When AlMe2Cl adsorbed on the bare Pd(111) surface (coverage 0.95 per nm², intact) is calculated with rev-vdW-DF2 (remark: partly dissociated, with a bond stretched by over 18%), the shortest adsorbate–surface Al–Pd distance is 2.43 Å.